Q: What does RPBE give for diffusion of nitrogen along the Σ3 (112)[1$\bar{1}$0] symmetrical tilt grain boundary in body-centered cubic molybdenum (remark: the same calculation in r2SCAN missed its lab check)?
A: The migration barrier of the interstitial N (along [1-10]) is 1.49 eV and the migration barrier of the interstitial N (along [11-1]) is 1.61 eV.